DFT results

Crystal, Space group, Case, Functional, Remark, Electron affinity [eV]
AgPb2ClBr4 (1 0 0) surface, C2/m, t_film = 17.8 Å, MS1, -, 4.1
ZrO2, -, "(110)-oriented film, around 7 Å in thickness", HSE12s, -, 1.6
RhBiSe (0 0 1) surface, P2_13, t_film = 6.3 Å, DFT-HSE06, -, 4.5
Cd2Zn3S3Se2 (1 0 0) surface, Imm2, t_film = 7.9 Å, DFT-HSE06, -, 3.7
Sr2SbBr (11-20) surface, R-3m, t_film = 9.5 Å, DFT-r2SCAN, -, 2.6
RhAsS (0 1 0) surface, Pca2_1, t_film = 11.5 Å, DFT (LDA), -, 4.9
Rb2TiF5 (1 0 0) surface, Immm, t_film = 10.0 Å, DFT-r2SCAN, -, 1.4
Rb2Cd2SSe2, C2/m, "(110) surface, 4.1 Å film", r2SCAN+D3(BJ)-ATM, -, 1.9
BaAgBiSe3 (0 1 0) surface, P2_1/m, t_film = 4.3 Å, DFT-HSE06, -, 2.7
PbCdSnTe3 (0 1 0) surface, Imm2, t_film = 9.4 Å, DFT-r2SCAN, -, 4.1
RbCrCl3 (1 1 0) surface, C2/c, t_film = 12.0 Å, DFT-r2SCAN, not the ground state, 2.8
Ge3Si2 (0 0 1) surface, I4_1/amd, "d_slab = 7.0 Å, hydrogen termination", DFT-r2SCAN, -, 3.2
VTaO4 (0 0 1) surface, P2_1/c, t_film = 10.0 Å, DFT-r2SCAN, -, 4.4
Cs2KRhCl6, Fm-3m, "(110) surface, 14.9 Å film", SG4, -, 3.8
MgZn4Se4Te, Imm2, "(100) surface, 8.2 Å film", DFT-HSE06, -, 3.4
PuBr3-type NdBr3, -, "isolated sheet, 2 monolayers", rVV10+SOC, -, 6.2
Ag2BrI, P63mc, "sheet, 3 layers", PBE0@PBE, doubtful, 4.5
CaAl2Se4 (1 0 0) surface, I422, t_film = 11.2 Å, mTASK, -, 1.8
LiZrRhSn (1 1 0) surface, F-43m, t_film = 9.0 Å, HISS+SOC, -, 3.0
Cd2OSe (1 0 0) surface, Pnma, t_film = 12.0 Å, PBEsol+D3, -, 4.9
LiVF6 (1 0 0) surface, C2/m, t_film = 11.3 Å, LAK, -, 7.0
Hf3ZrS8, -, "Te substituting for S (next to 2 Hf and 1 Zr) in a sheet, 1 in 24", DFT-PBEsol, -, 5.3
Pb2SeTe (1 0 0) surface, Pmn2_1, t_film = 11.1 Å, DFT (LDA), -, 4.3
PtGeTe (0 0 1) surface, P2_13, t_film = 9.4 Å, EV93, -, 4.1